We ran PBEsol on HSE06 geometries on the complex formed by a C dopant on a Si site and a Ti dopant on a Si site in β-Si3N4 (charge -1, spin 1/2, about Cs symmetry, nucleus: C with 3 N at 1.34 to 1.41 Å, part of the defect, 2.92 Å from the atom with the most spin) and found that its ¹³C Fermi contact term a is 18.6 MHz, its axial component b of the carbon-13 hyperfine tensor (A∥ = a + 2b) is -3.82 MHz and its Voronoi spin population of the atom is 0.063 electrons.
We ran r2SCAN ΔSCF on an In atom (neighbours O at 2.09, 2.15, 2.16, 2.23 and 2.27 Å; nearest metal Ga at 3.12 Å; 3.55 Å from the defect) at an O vacancy (charge +2; the missing O was bonded to 2 In and 1 Ga; nearest metals Ga at 2.0 Å, In at 2.2 Å, In at 2.6 Å, In at 3.0 Å and Ga at 3.4 Å) in a-In-Ga-O (cation ratio In:Ga = 2:1) (remark: not checked against measurements; a learned potential made the glass; without the cell's charged background, about 0.2 eV higher per unit of positive charge) and found that its In 3d core-level shift (CLS) from the mean In binding energy in the pristine film is 0.18 eV.
We ran r²SCAN on a Zn atom (bonded to 4 O; 3.62 Å from the defect) at an O vacancy holding two H (charge +2; as one H on metal and a hydroxyl; the missing O was bonded to 3 In and 1 Zn; nearest metals Zn at 1.8 Å, In at 2.2 Å, In at 2.3 Å, In at 2.8 Å and In at 3.0 Å) in a-In-Zn-O (cation ratio In:Zn = 1:1) (remark: such values missed their lab check; a learned potential made the glass) and found that its ⁶⁷Zn quadrupole coupling constant (C_Q) is 38.4 MHz and its quadrupole asymmetry parameter η is 0.62.
When Cr diffusion via vacancies in MoP (space group #187) (replacing molybdenum, with a molybdenum-site vacancy as its partner) is calculated with r²SCAN, the chromium Bader net charge in the minimum-energy state is 0.92 e, the local magnetic moment on Cr in the most stable configuration is 1.68 μB, the defect relaxation volume in the ground state is -5.2 Å³ and the nearest chromium-phosphorus separation in the lowest-energy state is 2.41 Å.
When Cl substituting for Al at the Σ5 (310)[001] symmetric tilt grain boundary in IrAl with the CsCl structure (areal solute density 1/0.85 nm⁻²) is calculated with RPBE (remark: not checked against measurements; the solute relaxes over 1 Å off that site), the E_seg at the most stable segregation site, relative to a substitutional site in bulk IrAl (negative if bound) is -2.02 eV.
We ran HSE on the complex formed by a Mg dopant on a Si site and F at an interstitial site in 4H-SiC (space group #186) (h configuration on the Si sublattice, M(q = -1) = 0 μ_B, M(q = -2) = 1 μ_B, with the q = -1 state metastable) (remark: a lower electronic state was found; one charge is never the lowest (negative U); from an extrapolated curve; such values missed their lab check) and found that its energy released on relaxing charge state -2 from the equilibrium geometry of charge state -1 to its own is 6.05 eV.
We ran HSE06 on r2SCAN geometries on hexagonal ZnO (P63mc) with Mo substituting for 6.25% of the Zn atoms (2.6×10²¹ cm⁻³) (neutral dopant superlattice, lattice fixed at the undoped r2SCAN value, C_s site, without SOC) (remark: not checked against measurements; another form is close in energy, and other methods may prefer it; unreliable, as the coarse k-mesh may polarize the carriers falsely) and found that its VBM spin splitting (minority − majority) is 0.026 eV.
When P substituted at the Nb position in non-crystalline NbN (average over sites) is calculated with PBEsol on r2SCAN geometries (remark: not checked against measurements; a learned potential made the glass; some hops don't start from their lowest state; sites were chosen for an easy hop of the host's atom), the migration barrier into a neighboring Nb vacancy is 0.74 eV.
We ran r²SCAN on the complex formed by a C dopant on an Al site and a C dopant on an Al site in α-Al2O3 (charge -2, Ci symmetry, local vibrational mode: the 4th highest of 5, shared by the defect's C and C) (remark: its lab check passed, but had no case like this) and found that its harmonic vibrational frequency is 1034 cm-1 and its harmonic vibrational frequency with carbon-13 substituted for both of the defect's carbon-12 atoms is 1011 cm-1.
When the gas-phase silylation ScCp2Cl + SiH4 → Sc(SiH3)CpCl + CpH is calculated with ωB97X-D3(BJ), the molar activation entropy from infinitely separated reactants along the singlet reaction path at 1 bar and 298 K is -158.8 J/(mol K) and the ΔZPE‡ (singlet, relative to separated reactants) is 5.0 kJ mol⁻¹.
We ran r²SCAN on β-Ga2O3 (C2/m) with Ta on 2.5% of the Ga sites (9.5×10²⁰ cm⁻³) (periodic array of neutral dopants, site beside 6 O, at the undoped r2SCAN lattice, site symmetry m, no spin-orbit coupling) (remark: not checked against measurements) and found that its band centre of the minority-spin Ta d states in the conduction band above the VBM is 5.15 eV, its bottom of the Ta d level in the conduction band in the minority-spin channel, referenced to the valence band maximum is 4.93 eV, its minority-spin Ta d CB-resonance top, E − E_VBM is 5.43 eV, its occupancy of the minority-spin Ta d level in the conduction band is 0.0 % and its share on Ta of the minority-spin Ta d level in the conduction band is 64 %.
We ran optB88-vdW on rev-vdW-DF2 geometries on an ordered monolayer of the thiol C7H8S (R-SH → RS* + ½ H2, R = benzyl) on bare Ta(110) (remark: not checked against measurements; a small difference, which magnifies errors; at one density or more, a packing with broken molecules is lower, so the layer may not last; at one density or more, a ring has leant over, and binds through its carbons) and found that its differential reaction energy per molecule from 3.72 to 4.35 molecules/nm² (negative = favorable) is -1.8 eV.
We ran r²SCAN on an isolated [2-1-10] wire in vacuum, 0.49 nm in diameter, of Al3Pt2 (space group #164) (5-atom Al3Pt2 repeat unit) (remark: partly reconstructed from the ideal cut) and found that its mean relative bond-length change Δd/d_0 on relaxing the ideal bulk-truncated structure is -0.8 % and its maximum wire width measured from nucleus to nucleus is 3.4 Å.
When the reaction Ir(cod)(Cp)* → Ir(cyclo[CCHCHCHCH])(cod)* + H* on Ir(111) precovered with 5.6 CO per nm² (1.61 nm² cell, cod: 1,5-cyclooctadiene) is calculated with rev-vdW-DF2 (remark: this method missed its lab check on clean surfaces' barriers; the barrier may be too low, as DFT didn't follow the whole path), the reaction barrier measured from the adsorbed reactant is 0.00 eV and the difference in gas-referenced transition-state energy between the covered and clean surfaces (covered − clean) is 0.09 eV.
When one NH3 molecule in glassy GeS2 (at the bottleneck of one simulation cell, centered 2.23 Å from the nearest atom of the unperturbed glass, shortest guest–host contact N···Ge 2.23 Å) is calculated with r2SCAN+rVV10 (remark: a learned potential made the glass; a lower path may be missing), the diffusion jump length λ is 2.7 Å, the Δr_max of the glass atoms (initial to final state of the jump) is 1.3 Å, the saddle-point energy of that single hop relative to its higher-energy endpoint (lower-precision settings) is 0.30 eV and the single-jump E_a from the more stable side (coarser settings) is 0.49 eV.
We ran LC-ωPBE-D3(BJ)/SMD//B3LYP-D4 on the aqueous cleavage of the Mo-O bond of MoO2(OH)-OMoO2OH (a cluster model of MoO3) by two HF (3 further explicit waters, etchant at 1 mol/L, its parts already together, a path on which the metal first binds the new group) (remark: this method missed its lab check; includes the metal's uptake of water; the metal may hold too few waters; forms with a further bridge, which can be much lower, were left out) and found that its free energy of the product complex with respect to the isolated reactants at 25 °C is -10.8 kJ mol⁻¹.
When Re on Zr's site in ZrSiO4 (space group I41/amd) is calculated with DD-RSH-CAM, the most positive thermodynamically stable charge state is 3 e.
When a single W adatom on the Rh(110) surface is calculated with transition-state theory on RPBE with PBEsol's prefactor (remark: the same calculation in r2SCAN+rVV10 missed its lab check on barriers; the adatom is metastable, as it's lower once it enters or rearranges the surface), the k_hop,2 per path, second-easiest direction (T = 25 °C) is 3.9e-24 s⁻¹, the k_hop,2 per path, second-easiest direction (T = 100 °C) is 5.6e-17 s⁻¹, the k_hop,2 per path, second-easiest direction (T = 250 °C) is 8e-09 s⁻¹ and the k_hop,2 per path, second-easiest direction (T = 400 °C) is 0.00026 s⁻¹.
When H diffusion along the Σ11 (113)[1-10] symmetric tilt grain boundary in fcc Ag is calculated with RPBE (remark: the same calculation in r2SCAN missed its lab check), the barrier to interstitial diffusion of H along [1-10] is 0.09 eV and the barrier to interstitial diffusion of H along [33-2] is 0.14 eV.
When solid AlCe(OtBu)7 (molecular crystal, space group R3, 1 formula unit per primitive cell) is calculated with rev-vdW-DF2 (remark: this method missed its lab check on differences between like compounds; this functional's sublimation energies depend on the pseudopotentials), the energy of sublimation in the static-lattice approximation is 154.0 kJ mol⁻¹, the subl. enthalpy (298 K) is 151.6 kJ mol⁻¹, the E_coh (relative to isolated molecules at the in-crystal geometry) is 158.7 kJ mol⁻¹ and the negative of the monomer deformation energy in the crystal (−E_def) is -4.7 kJ mol⁻¹.
When an F atom (in F5W; bonded to W; accepting an H bond from O; one of 5 alike) of the adsorbed product of the step O-H* + WF6 → O-WF5* + HF on α-quartz SiO2(10-10) with 7.6 vicinal silanols per nm² (coverage 0.76 per nm²) is calculated with PBEsol ΔSCF on r2SCAN+rVV10 geometries (remark: its lab check passed, but had no case like this; the product may have lower forms), the F 1s core-level binding energy (CLBE, from the surface's pre-adsorption vacuum level, aligned to one measured peak) is 692.04 eV.
When the reaction O-H* + (O)2InMe* → (O)3In* + CH4 (later ligand exchange; following O-H* + InMe3 → O-InMe2* + CH4 and then O-H* + O-InMe2* → (O)2InMe* + CH4; the grafted In is bonded to three O of the surface) on hydroxylated bixbyite In2O3(111) with 3.4×10¹⁴ cm⁻² bridging OH groups (in-plane supercell area 1.78 nm²) is calculated with RPBE//r2SCAN+rVV10 (remark: not checked against measurements), the best-site reaction energy, products separated is 2.33 eV.
We ran rev-vdW-DF2 on Ti(CH3)Cl2* → Ti(CH3)Cl* + Cl* on C49 TiSi2(021) (Si-terminated, a < c < b setting) (remark: the saddle has no imaginary mode on a rigid slab; the barrier may be far too high, as the path may not begin at the reactant's lowest pose; the saddle is mainly another motion than the bond's breaking) and found that its r(Ti···Cl) of the scissile bond in the transition structure is 2.49 Å, its net Bader charge of the adsorbate at the transition state is -0.46 e and its zero-point energy contribution to the forward activation barrier is -0.01 eV.
We ran HSE06 ΔSCF on r2SCAN+rVV10 geometries on an O atom (bonded to H, and to Si of the surface) of intact adsorbed OH on Si(100)-(2×1), with one H on each dimer atom (coverage 0.85 per nm²) (remark: not checked against measurements; a bond of the surface opens) and found that its XPS chemical shift of O 1s vs. O bonded to 2 H in H2O(g) is -3.13 eV.